We ran r²SCAN on Li2AgVSe4 (I-4) and found that its E(VB) − E(VB−1) is 0.14 eV.